| Formula | Method | Remark | Result |
|---|---|---|---|
| protonolysis reaction ZrF₄ + (CH₃)₃CNH₂ → Zr((CH₃)₃CNH)F₃ + HF in the gas phase | PBE0-D3(BJ)//ωB97X-D3(BJ) | the same calculation in ωB97M-V missed its lab check on transition metals' reaction enthalpies | reaction enthalpy at 298 K 92.9 kJ/mol |
| vapor-phase conversion of Ru(CH₂CHCH₂)₂ into RuH(CH₂CHCH₂)₂Cl via HCl oxidative addition | PW6B95-D3(BJ)//ωB97X-D3(BJ) | the same calculation in ωB97M-V missed its lab check on transition metals' reaction enthalpies; a species has a lower, rearranged form | reaction enthalpy at 298 K -124.6 kJ/mol |
| homogeneous gas reaction Nb(CH₃)₃Cl₂ + CH₃ → Nb(CH₃)₃Cl + CH₃Cl (abstraction route) | r2SCAN-D4//ωB97X-D3(BJ) | the same calculation in ωB97M-V missed its lab check on transition metals' reaction enthalpies | reaction enthalpy at 298 K 56.0 kJ/mol |
| the gas-phase protolysis W(OH)2Br3 + H2O → W(OH)3Br2 + HBr | PBE0-D3(BJ)//ωB97X-D3(BJ) | the same calculation in ωB97M-V missed its lab check on transition metals' reaction enthalpies; strong spin-orbit coupling is left out | reaction enthalpy at 298 K 16.2 kJ/mol |
| gas-phase protonolysis Sc(N(CH₃)₂)3 + HBr → Sc(N(CH₃)₂)2Br + HN(CH₃)₂ | ωB97M-V//ωB97X-D3(BJ) | this method missed its lab check on transition metals' reaction enthalpies | reaction enthalpy at 298 K -132.3 kJ/mol; Gibbs energy of reaction at 100 °C and 1 bar -142.5 kJ/mol; Gibbs energy of reaction at 200 °C and 1 bar -145.4 kJ/mol; Gibbs energy of reaction at 300 °C and 1 bar -148.1 kJ/mol; Gibbs energy of reaction at 400 °C and 1 bar -150.6 kJ/mol |
| the gas-phase oxidative addition Ru(C6H6) + PH3 → RuH(C6H6)(PH2) | CCSD(T)//ωB97X-D3(BJ) (ωB97X-V for some structures) | the same calculation in ωB97M-V missed its lab check on transition metals' reaction enthalpies | reaction enthalpy at 298 K -243.3 kJ/mol |
| the gas-phase ligand exchange RuH3Cl + SiH4 → RuH4 + SiH3Cl | CCSD(T)//ωB97X-D3(BJ) | not checked against measurements; a species has a lower, rearranged form; a species is a high-lying singlet, not what would really form | reaction enthalpy at 298 K -22.8 kJ/mol |
| the gas-phase insertion AlH(CH3)2 + GeH2 → AlH(GeH2CH3)(CH3) | ωB97M-V//ωB97X-D3(BJ) | - | reaction enthalpy at 298 K -152.6 kJ/mol; Gibbs energy of reaction at 100 °C and 1 bar -96.4 kJ/mol; Gibbs energy of reaction at 200 °C and 1 bar -81.0 kJ/mol; Gibbs energy of reaction at 300 °C and 1 bar -65.7 kJ/mol; Gibbs energy of reaction at 400 °C and 1 bar -50.5 kJ/mol |